{"compound": "(0001)-oriented wurtzite Al0.86Sc0.14N between shorted (111)-oriented aluminum electrodes", "system": "film of 8 cation planes, ordered alloy, rarer cation arranged in zigzag chains, cubic close-packed Al strained in-plane to the film, abrupt interfaces and a single domain, interface the polarization is directed away from", "method": "r2SCAN+rVV10", "remark": "not checked against measurements; an electrode reconstructed", "number of contacts per unit area between film Sc and electrode Al atoms [per nm²]": 6.6, "closest Sc(film)···Al(electrode) contact [Å]": 3.14, "average length of interfacial contacts between Sc atoms of the film and Al atoms of the electrode [Å]": 3.27}